First-principles data

* alpha-quartz O$_{2}$Si (space group P3$_{2}$21, #154), $\mathrm{B_{Si}}$-$\mathrm{Na_{i}}$ associate, in its lowest form at each charge: DFT-HSE06 (remark: not checked against measurements) relaxation volume (charge 0) -4.9 Å³, slope of the formation energy with tensile biaxial strain in the (001) plane (charge 0) -11 meV/%, slope of the formation energy with tensile strain under uniaxial stress along [100] (charge 0, minimum over orientations) -26 meV/%, slope of the formation energy with tensile strain under uniaxial stress along [100] (charge 0, maximum over orientations) 30 meV/%
* NH$_{2}$/H-terminated Si(100)-(2×1) (one of each per dimer, all NH$_{2}$ on the same side of the dimer row), F atom (bonded to Si; 1.6 Å above the adsorbate-free surface's top heavy atom) of intact adsorbed SiF4, coverage 0.85 per nm²: HSE06 ΔSCF on r2SCAN+rVV10 geometries (remark: its lab check passed, but had no case like this) core-level F 1s binding energy (from the vacuum level of the adsorbate-free surface, calibrated to one measured line) 690.09 eV
* amorphous In-Ga-Zn oxide (In:Ga:Zn = 2:1:2), O atom (bonded to 2 In and 2 Zn; 3.61 Å from the defect) at an O vacancy holding two H (charge +2; as one H on metal and a hydroxyl; the missing O was bonded to 1 In, 1 Ga and 1 Zn; nearest metals Ga at 1.7 Å, In at 2.3 Å, Zn at 2.4 Å, In at 3.3 Å and Zn at 3.4 Å): LAK on r2SCAN geometries (remark: such values missed their lab check; a learned potential made the glass) quadrupole coupling C_Q of ¹⁷O -1.63 MHz
* gas-phase dissociative ionization e⁻ + LaCl3(NMe3) → LaCl2(NMe3)⁺ + Cl + 2 e⁻: ωB97M-V//ωB97X-D3(BJ) (remark: not checked against measurements) thermochemical threshold energy at 0 K 10.63 eV
* Zr on Se's site in free-standing monolayer 2H-WSe2: r2SCAN+rVV10 (remark: such values missed their lab check) transition level above valence band (+1/0) 0.00 eV, transition level below conduction band (+1/0) 1.70 eV, transition level relative to the vacuum level (+1/0) -5.34 eV
* reaction AlH2(acac)* → AlH2* + acac* on Al/Cu-terminated θ-CuAl2(101), acac: acetylacetonate: r2SCAN+rVV10//rev-vdW-DF2 (remark: this method puts whole depositions too far uphill) reaction energy (each species adsorbed separately) 0.73 eV
* bare a-HfO$_{2}$ modified by 2:1 F-for-O replacement (10.0/nm²), recoil ejection of HfF from the surface, kick along the outward normal to the group HfF as a whole with ligands that it shared with its neighbours, which has 3 Hf-O, 2 Hf-F and 1 F-Hf bonds to the surface and whose Hf lies 3.39 Å below the highest atom, 1.19 nm² cell at 0 K, one trajectory after a recoil of 18.36 eV, the departing fragment being the kicked atoms with any ligands that hung on them, less any that have broken away: r2SCAN molecular dynamics (remark: may be off, as the trajectory didn't conserve energy well; a learned potential made the glass) force pulling the departing fragment back (at 129.86 fs) -1.03 eV/Å, force pulling the departing fragment back (at 157.31 fs) 1.54 eV/Å, force pulling the departing fragment back (at 187.69 fs) 0.22 eV/Å, force pulling the departing fragment back (at 219.02 fs) 0.49 eV/Å, force pulling the departing fragment back (at 255.69 fs) 0.17 eV/Å, force pulling the departing fragment back (at 296.16 fs) -2.59 eV/Å
* c(4×4)β reconstruction of clean AlAs(001), reaction Ga(C2H5)3(g) → Ga(C2H5)2* + C2H5* (dissociative adsorption) at the two atoms of one dimer (bare As and bare As), the dimer is the middle one of its block, 1.28 nm² cell: RPBE//r2SCAN+rVV10 (remark: not checked against measurements; other bonds change too) reaction energy (from the separated reactants to the product) 1.12 eV
* Ge-O bond breaking by H$_{3}$PO$_{4}$(aq) in a cluster model of germanium (GeH(GeH$_{3}$)$_{2}$-OH), 3 further explicit waters, etchant at 1 mol/L, associative path: ωB97M-V/SMD//B3LYP-D4 (remark: this method missed its lab check; rough, as its top isn't a saddle) gas-phase electronic part of the Gibbs energy barrier at 25 °C -0.1 kJ/mol, continuum solvation part of the Gibbs energy barrier at 25 °C -7.7 kJ/mol, zero-point part of the Gibbs energy barrier at 25 °C 4.9 kJ/mol, thermal enthalpy part of the Gibbs energy barrier at 25 °C 2.0 kJ/mol
* monoclinic ZrO2 (space group P21/c), La on Zr's site next to a vacancy of O, charge +2, spin 1/2, on the O site with 3 Zr at a mean 2.09 Å, about C1 symmetry, nucleus: O with 2 Zr at 1.98 to 2.19 Å and 1 La at 2.40 Å, 2.43 Å from the atom with the most spin: DFT-HSE06 principal ¹⁷O hyperfine value (smallest in size) -1.08 MHz, principal ¹⁷O hyperfine value (middle in size) -1.59 MHz, principal ¹⁷O hyperfine value (largest in size) -95.6 MHz, core-polarization part of the isotropic ¹⁷O hyperfine coupling 27.0 MHz
* fluorine-doped silicate glass (SiOF) with 7 at% F (Si$_{36}$F$_{8}$O$_{68}$ supercell), reaction Si-O + H2S → Si-SH + H-O of one molecule with one Si-O bond, at one 1.59 Å bond picked as typical, with the attacked Si bonded to 1 F and 3 O, and the leaving O to 2 Si at an angle of 153° to the bond: r2SCAN+rVV10 (remark: this method missed its lab check on reaction energies; the glass is a bond-switching model; the attacked bond doesn't fully break) reaction energy (from the free gas and the empty glass, negative if favourable) 1.31 eV
* amorphous Ga-Zn-O with Ga:Zn = 5:1, Zn atom (neighbours O at 1.88, 1.95, 2.00 and 2.07 Å; nearest metal Ga at 2.98 Å; 2.33 Å from the defect) at interstitial H (charge +1; as a hydroxyl; nearest metals Ga at 2.3 Å, Zn at 2.3 Å, Ga at 2.6 Å, Ga at 2.7 Å and Ga at 2.8 Å): DFT-r2SCAN (remark: such values missed their lab check; a learned potential made the glass; includes a lasting rearrangement of the glass) quadrupole coupling C_Q of ⁶⁷Zn 25.2 MHz, field-gradient asymmetry η 0.62
* bare (010) surface of β-Ga$_{2}$O$_{3}$, reaction NH3 → NH2* + H* (dissociative adsorption), 1.37 nm² cell: rev-vdW-DF2//r2SCAN+rVV10 (remark: r2SCAN+rVV10 missed its lab check on barriers) activation barrier (from the adsorbed state) 0.74 eV, transition-state energy (relative to the separated reactants) -1.08 eV, reverse barrier 1.18 eV
* amorphous In-Ga-Zn oxide (In:Ga:Zn = 2:3:1), In atom (neighbours O at 2.07, 2.09, 2.13, 2.15 and 2.26 Å; nearest metal Zn at 3.16 Å; 4.34 Å from the defect) at an O vacancy holding one H (charge 0; as H on metal; the missing O was bonded to 2 In and 2 Ga; nearest metals Ga at 2.0 Å, In at 2.1 Å, Ga at 2.2 Å, In at 2.2 Å and Zn at 3.4 Å): LAK on r2SCAN geometries (remark: a learned potential made the glass; it may ionize in a larger cell; this form is never the stable one in HSE06) net s spin on the atom (in its PAW sphere) 0.005 electrons, net p spin on the atom (in its PAW sphere) 0.000 electrons, net d spin on the atom (in its PAW sphere) 0.000 electrons
* alpha-quartz GeO2 (space group P3121), F on O's site next to F on O's site, charge -1, spin 1/2, about C1 symmetry, nucleus: Ge with 2 O at 1.82 Å, 1 F at 1.83 Å and 1 Ge at 2.67 Å, with the most spin: r2SCAN on HSE06 geometries (remark: this charge is never the stable one) quadrupole coupling eQVzz/h of ⁷³Ge 55.9 MHz, net spin on the atom (in its Voronoi cell) 0.288 electrons
* gaseous Rh(NH3), name: amminerhodium: r2SCAN-D4//ωB97X-D3(BJ) (remark: not checked against measurements) adiabatic electron affinity (the anion is in loosely held pieces) 0.48 eV, anion vertical detachment energy (the anion is in loosely held pieces) 1.16 eV
* ordered Ga$_{0.25}$Al$_{0.75}$P (space group P$\bar{4}$3m, #215), substitutional vanadium on the Ga site, an ordered alloy: r2SCAN with HSE06 band edges (remark: less sure for a partly filled d or f shell; this method missed its lab check) transition level above valence band (+1/0) 0.32 eV, transition level below conduction band (+1/0) 1.99 eV, transition level above valence band (0/-1) 2.03 eV, transition level below conduction band (0/-1) 0.28 eV
* single adatom of Al at a step of type A (square microfacet) on Rh(111): r2SCAN+rVV10 (remark: this method missed its lab check on barriers; the slab's magnetism may be an artefact) hopping barrier on the upper terrace 0.204 eV, hopping barrier along the step's foot 0.606 eV, barrier for descending the step by a hop, from its upper edge 0.459 eV, Ehrlich-Schwoebel barrier by a hop (descent saddle less terrace saddle) 0.433 eV, barrier for descending the step by exchange, from its upper edge 0.402 eV, Ehrlich-Schwoebel barrier by exchange (descent saddle less terrace saddle) 0.377 eV
* reaction Ni(acac)2* → Ni(CH3C(O)CC(CH3)O)(acac)* + H* on Al/Ni-terminated NiAl(110) precovered with 1.8 CH3CH(CH2)CH3 per nm², 1.64 nm² cell, acac: acetylacetonate: harmonic transition-state theory on optB88-vdW//rev-vdW-DF2 (remark: the same calculation in rev-vdW-DF2 missed its lab check on clean surfaces' barriers; may be too fast, as any rise to the separated fragments isn't counted) log10 of the forward rate constant in s⁻¹ (200 °C) -9.5, log10 of the forward rate constant in s⁻¹ (300 °C) -5.9, log10 of the forward rate constant in s⁻¹ (400 °C) -3.4
* CH$_{3}$CH(CH$_{3}$)OH adsorbed on the Mo(110) surface precovered with 10.7 × 10^14 F atoms/cm², 1.12 nm² cell: rev-vdW-DF2 (remark: the layer has a lower arrangement that the search missed) shortest bond from adsorbate O to surface Mo 2.32 Å, C-C bond length within the adsorbate 1.51 Å, C-O bond length within the adsorbate 1.52 Å
* short-circuited Pt(001)/BaTiO$_{3}$(001)/Pt(001) capacitor with a tetragonal P4mm film, 17 cation planes thick, ending in TiO2, fcc Pt strained to fit the film, abrupt single-domain model, with Al in place of all the outermost cations at its top interface, polarized toward the top interface, reached by spontaneous reversal from the opposite polarity: LDA on r2SCAN+rVV10 geometries (remark: the same calculation in HSE06 missed its lab check; carriers spilled into the film in r2SCAN+rVV10, so barriers and fields reflect a pinned band edge, not the interface) electron barrier (interface that the polarization points away from) 0.21 eV, electron barrier (interface that the polarization points toward) -0.21 eV, hole barrier (interface that the polarization points away from) 1.56 eV, hole barrier (interface that the polarization points toward) 1.98 eV
* amorphous In-Ga-Zn oxide (In:Ga:Zn = 3:2:1), O atom (neighbours Zn at 1.90 Å (which has 4 O), Zn at 1.99 Å (4 O), In at 2.14 Å (6 O), In at 2.42 Å (6 O)), defect-free, quenched sample 7, 1 eV broadening, energy scale calibrated to ZnO's measured peak: r2SCAN with a full core hole (remark: such values missed their lab check; a learned potential made the glass) onset of the O K-edge absorption (where the cross-section reaches 0.25 Mb) 531.63 eV, centroid of the O K-edge absorption (over 528 to 548 eV) 538.48 eV, peak energy of the O K-edge absorption (1st of 3 peaks) 533.8 eV, peak energy of the O K-edge absorption (2nd of 3 peaks) 537.5 eV, peak energy of the O K-edge absorption (3rd of 3 peaks) 542.4 eV
* HfO$_{4}$Si (space group I4$_{1}$/amd, #141), $\mathrm{B_{Si}}$-$\mathrm{Ti_{Hf}}$ associate, in its lowest form at each charge: DFT-HSE06 (remark: the pair may not be bound; its two charges lie on unlike sites or axes; not checked against measurements) transition level above valence band (-1/-2) 4.30 eV, pressure coefficient of the transition level's height above the valence band (-1/-2) 34 meV/GPa, pressure coefficient of the transition level's depth below the conduction band (-1/-2) -10 meV/GPa
* Pt-doped Al(111) with 0.25 ML Pt substituted in the surface layer: RPBE (remark: the added element's arrangement is assumed) work function 4.0 eV
* near-interface interstitial O atom in the SiO$_{2}$-on-GaN(1$\bar{1}$00) stack, 0.7 Å into the amorphous SiO2 from interface 1, bonded to 2 Ga + 1 Si at charge +2, bonded to 1 Ga + 1 Si at charge -2, Fermi level at the VBM of GaN, against O2 molecules: HISS (remark: one site in one model; not checked against measurements) formation energy (charge 0) 0.03 eV, formation energy (charge -1) 3.58 eV, formation energy (charge -2) 7.11 eV
* (111) surface of germanium with every outermost atom terminated by a single hydrogen atom, etch step (*Ge)SiBr3 → *GeBr + SiBr2(g) (SiBr2 leaving), 1.25 nm² cell: transition-state theory on HSE06-D3(BJ)//r2SCAN+rVV10 with a ωB97M-V cluster correction (remark: r2SCAN+rVV10 missed its lab check on barriers; the products lie above the transition state; the saddle may be that of another motion; this method's largest rise lies between other states) log10 of the rate constant of crossing the barrier in s⁻¹ (25 °C) -13.9, log10 of the rate constant of crossing the barrier in s⁻¹ (250 °C) -2.1, log10 of the rate constant of crossing the barrier in s⁻¹ (600 °C) 4.1
* zinc-blende CSi, point defect $\mathrm{Ni_{i}}$, charge +1, 1 unpaired electron, no free-carrier scattering, 1e20 defects/cm³: HSE06 (partly with r2SCAN force constants) + T-matrix and Boltzmann transport (remark: the same calculation in r2SCAN missed its lab check on dopants that give free carriers; the defect's scattering is probably a little low; leaves out scattering by the defect's spin or reorientation) mean phonon-defect scattering rate (2 THz) 0.86 ns⁻¹, mean phonon-defect scattering rate (3 THz) 12 ns⁻¹, mean phonon-defect scattering rate (4 THz) 410 ns⁻¹, mean phonon-defect scattering rate (6 THz) 72 ns⁻¹, mean phonon-defect scattering rate (8 THz) 69 ns⁻¹, mean phonon-defect scattering rate (12 THz) 89 ns⁻¹
* amorphous Ga-Zn-O with Ga:Zn = 1:1, Ga atom (with a share of the trapped electrons; neighbours O at 1.87, 1.92 and 2.12 Å; nearest metal Ga at 2.59 Å; 4.32 Å from the defect) at interstitial H (charge -1; as a hydroxyl; nearest metals Zn at 2.2 Å, Zn at 2.4 Å, Ga at 2.5 Å, Ga at 3.0 Å and Ga at 3.0 Å): LAK ΔSCF on r2SCAN geometries (remark: not checked against measurements; a learned potential made the glass; metals trap two of the electrons; includes a lasting rearrangement of the glass; without the cell's charged background, about 0.2 eV higher per unit of positive charge) core-level Ga 2p binding-energy shift (relative to its element's mean in the defect-free film) 0.11 eV
* ordered AlSb$_{0.75}$As$_{0.25}$ (space group P$\bar{4}$3m, #215), point defect $\mathrm{B_{i}}$, an ordered alloy: DFT-HSE06 distance from the B atom to its nearest neighbour, Al (charge +1) 2.00 Å, distance from the B atom to its nearest neighbour, Al (charge 0) 2.04 Å, distance from the B atom to its nearest neighbour, As (charge -1) 1.98 Å
* ordered Mg$_{0.5}$Zn$_{0.5}$Se (space group P$\bar{4}$m2, #115), point defect $\mathrm{C_{Mg}}$, an ordered alloy: r2SCAN+rVV10 with HSE06 band edges highest stable charge 2 e, lowest stable charge -2 e
* intermetallic OsAl (space group Pm$\bar{3}$m, #221), point defect $\mathrm{Cu_{Os}}$: RPBE on r2SCAN geometries (remark: not checked against measurements) solution energy (against bulk Cu and bulk Os) 0.08 eV
* amorphous Ga-Zn oxide (Ga:Zn = 1:2), O atom (bonded to 2 Ga and 1 Zn at 1.86 to 1.97 Å), defect-free, quenched sample 5: HSE06 on r2SCAN geometries (remark: such values missed their lab check; a learned potential made the glass) quadrupole coupling C_Q of ¹⁷O 4.91 MHz